Compound  Space group  Case  Method  Result
PdTi3O8  Pmmm  -  hybrid DFT (HSE06)  calculated energy band gap 1.07 eV
VCuSi2  I4/mmm  -  DFT (r2SCAN)  ΔH_f -0.16 eV per atom
FeV3S4Cl4  Cc  -  hybrid DFT (HSE06)  calculated energy band gap 1.68 eV
Ga2SeS  R3m  light: 405, lifetime: 1, gap: HSE06, bands: semilocal  AMSET (on r2SCAN's bands)  μ_e in the photovoltaic cell 130.1 cm2/V·s; hole mobility in the cell 74.0 cm2/V·s